Q: What does r2SCAN give for Arᵢ migration in titanium trialuminide (#139) (resting configuration: Ar on an Al site, Al pushed out, highest-energy saddle for in-plane (001) diffusion, Ar bonded to 4 Al and 2 Ti, Al atoms shifted from lattice positions)?
A: The smallest ħω of the three localized Ar modes in a rigid host lattice is 20 meV, the intermediate ħω of the three localized Ar modes in a rigid host lattice is 23 meV and the vibrational quantum hν of Ar in a rigid host (stiffest of three modes) is 36 meV.

Q: What does r2SCAN give for interstitial argon in zirconium nitride (#225) (lowest-energy site, kick-out configuration: Ar on N site with the N atom ejected, Ar coordinated by 4 N and 6 Zr, host N off lattice sites)?
A: The smallest ħω of the three localized Ar modes in a rigid host lattice is 37 meV, the intermediate ħω of the three localized Ar modes in a rigid host lattice is 37 meV and the vibrational quantum hν of Ar in a rigid host (stiffest of three modes) is 40 meV.